Computed values

Q: What does PBEsol (partly with r²SCAN force constants) + T-matrix and Boltzmann transport give for a Ta-for-C substitution (Ta(C)) in 4H-SiC (4H polytype, quasi-cubic (k) C site, charge +3, Ta relaxed off the site, like an interstitial beside a vacancy, no free-carrier scattering, 1e20 defects/cm³) (remark: the same calculation in r2SCAN missed its lab check on dopants that give free carriers; the defect's scattering is probably a little low; from a small supercell, whose images affect the defect strongly)?
A: The mean phonon scattering rate at 2 THz due solely to defect-induced IFC changes is 0.68 ns⁻¹, the mean phonon scattering rate at 3 THz due solely to defect-induced IFC changes is 4.3 ns⁻¹, the mean phonon scattering rate at 4 THz due solely to defect-induced IFC changes is 22 ns⁻¹, the mean phonon scattering rate at 6 THz due solely to defect-induced IFC changes is 250 ns⁻¹, the mean phonon scattering rate at 8 THz due solely to defect-induced IFC changes is 200 ns⁻¹ and the mean phonon scattering rate at 12 THz due solely to defect-induced IFC changes is 230 ns⁻¹.

Q: What does r²SCAN + T-matrix and Boltzmann transport give for a Ca-for-Ga substitution (Ca(Ga)) in ZnInGaO4 (space group R3m, #160) (ordered model, charge -1, no free-carrier scattering, 1e20 defects/cm³) (remark: this method missed its lab check on dopants that give free carriers; the defect's scattering is probably a little low; the real, disordered material conducts heat much less well)?
A: The mean phonon scattering rate at 1.5 THz due solely to defect-induced IFC changes is 0.97 ns⁻¹ and the mean phonon scattering rate at 2 THz due solely to defect-induced IFC changes is 7.4 ns⁻¹.

Q: What does HSE06 (partly with r²SCAN force constants) + T-matrix and Boltzmann transport give for a Cd-for-Si substitution (Cd(Si)) in beta-Si3N4 (charge -2, no free-carrier scattering, 1e20 defects/cm³) (remark: the same calculation in r2SCAN missed its lab check on dopants that give free carriers; the defect's scattering is probably a little low; this method makes the pure crystal's conductivity far too high)?
A: The mean phonon scattering rate at 2 THz due solely to defect-induced IFC changes is 2.5 ns⁻¹, the mean phonon scattering rate at 3 THz due solely to defect-induced IFC changes is 41 ns⁻¹, the mean phonon scattering rate at 4 THz due solely to defect-induced IFC changes is 100 ns⁻¹, the mean phonon scattering rate at 6 THz due solely to defect-induced IFC changes is 300 ns⁻¹, the mean phonon scattering rate at 8 THz due solely to defect-induced IFC changes is 200 ns⁻¹ and the mean phonon scattering rate at 12 THz due solely to defect-induced IFC changes is 150 ns⁻¹.

Q: What does PBEsol (partly with r²SCAN force constants) + T-matrix and Boltzmann transport give for a La-for-B substitution (La(B)) in BN (space group F-43m, #216) (charge +2, no free-carrier scattering, 1e20 defects/cm³) (remark: the same calculation in r2SCAN missed its lab check on dopants that give free carriers; the defect's scattering is probably a little low; from a small supercell, whose images affect the defect strongly)?
A: The mean phonon scattering rate at 3 THz due solely to defect-induced IFC changes is 0.31 ns⁻¹, the mean phonon scattering rate at 4 THz due solely to defect-induced IFC changes is 1.0 ns⁻¹, the mean phonon scattering rate at 6 THz due solely to defect-induced IFC changes is 6.3 ns⁻¹, the mean phonon scattering rate at 8 THz due solely to defect-induced IFC changes is 27 ns⁻¹, the mean phonon scattering rate at 12 THz due solely to defect-induced IFC changes is 210 ns⁻¹ and the mean phonon scattering rate at 16 THz due solely to defect-induced IFC changes is 160 ns⁻¹.